Calculated properties

Calculations on O on Rh(111) exposed to 6 L O$_2$ at 450 K with kinetic Monte Carlo on the mean of r²SCAN and BEEF-vdW yield an oxygen coverage θ$_O$ of 0.34 ML. Calculations on O on Ru(0001) exposed to 13 L O$_2$ at 600 K with kinetic Monte Carlo on r²SCAN (runs: 64) yield an oxygen coverage θ$_O$ of 0.31 ML.